Relaxed structures from a DFT study of the reaction SiH2I2* → SiH2I* + I* on Si-terminated C54-TiSi2(111) precovered with 10.3 Cl per nm²

They can include metastable forms and reference structures, such as a clean host or a free molecule. Learned potentials proposed many of the starting structures, and made any amorphous part.

A slab (Cl14Si48Ti24), relaxed in rev-vdW-DF2 with the first 30 atoms held:
86
Lattice="11.8869 0 0 -3.2621 11.4608 0 0 0 27.5" pbc="T T F"
Si 0.07 2.651 6
Si 6.014 2.651 6
Si 2.945 6.471 6
Si 8.889 6.471 6
Si -0.123 10.292 6
Si 5.82 10.292 6
Si 3.042 1.896 6.934
Si 8.986 1.896 6.934
Si -0.026 5.716 6.934
Si 5.917 5.716 6.934
Si 2.849 9.536 6.934
Si 8.792 9.536 6.934
Ti 5.072 0.384 7.256
Ti 11.016 0.384 7.256
Ti 2.004 4.204 7.256
Ti 7.947 4.204 7.256
Ti -1.065 8.024 7.256
Ti 4.879 8.024 7.256
Ti -0.968 3.448 8.19
Ti 4.975 3.448 8.19
Ti 1.907 7.269 8.19
Ti 7.85 7.269 8.19
Ti -1.162 11.089 8.19
Ti 4.782 11.089 8.19
Si 1.062 1.936 8.512
Si 7.005 1.936 8.512
Si 3.937 5.757 8.512
Si 9.88 5.757 8.512
Si 0.868 9.577 8.512
Si 6.812 9.577 8.512
Si 3.957 1.21 9.443
Si 9.948 1.216 9.425
Si 0.931 5.026 9.399
Si 6.908 5.028 9.445
Si -2.155 8.851 9.414
Si 3.795 8.859 9.446
Si -0.196 7.278 9.636
Si 2.675 11.141 9.647
Si 2.873 3.492 9.716
Si 8.864 3.469 9.736
Si 5.791 7.25 9.652
Si 8.625 11.089 9.699
Si -0.034 2.646 10.487
Si 2.803 6.524 10.626
Si -0.277 10.266 10.559
Si 6.043 2.749 10.727
Si 8.853 6.482 10.749
Si 5.766 10.347 10.673
Ti 7.708 8.748 10.95
Ti -1.053 4.922 10.982
Ti 4.818 5.037 10.993
Ti 1.995 1.117 11.129
Ti 8.048 1.222 11.076
Ti 1.802 8.812 11.238
Ti -1.204 8.018 11.844
Ti 4.785 8.125 11.768
Ti 4.825 0.33 11.874
Ti 10.872 0.386 11.973
Si 0.719 6.437 12.026
Si 6.78 6.391 11.997
Si 3.674 10.506 11.952
Si 4.015 2.735 12.053
Ti 2.042 4.25 12.118
Ti 7.889 4.202 12.058
Si -2.342 10.212 12.115
Si 9.877 2.787 12.24
Si 0.256 2.576 12.812
Si 6.56 1.536 13.156
Si 4.131 5.939 13.181
Si 0.278 9.592 13.224
Cl 6.788 8.187 13.333
Cl 3.015 7.978 13.412
Cl 2.974 0.309 13.526
Si 8.806 0.688 13.638
Cl 1.215 5.648 14.053
Cl -1.939 7.395 14.093
Cl 8.494 10.841 14.09
Cl 3.246 3.187 14.169
Cl 6.653 3.439 14.215
Si 8.984 5.381 14.257
Cl 4.696 10.318 14.474
Cl 4.584 6.001 15.195
Cl 0.709 9.324 15.258
Cl 10.516 4.475 15.379
Cl 9.288 1.539 15.47
Cl 7.781 5.966 15.884
